DFT results

Compound; Case; Functional; Remark; ν̃_harm [cm⁻¹]
OH-terminated α-cristobalite SiO2(101) with 4.9 single Si-OH groups per nm²; "band of the antisymmetric Ta-O stretch of OH bonded to Ta (mixed with the bend of OH bonded to Ta; one mode per cell) at the reacting site before the step Ta-O-H* + HfCl4 → Ta-O-HfCl3* + HCl (earlier: TaCl5 binds at O-H and loses Cl as HCl, then H2O replaces the grafted group's Cl with OH, releasing HCl (four times)), 1.6 nm² cell"; r²SCAN+rVV10; such values missed their lab check in r2SCAN+rVV10; 542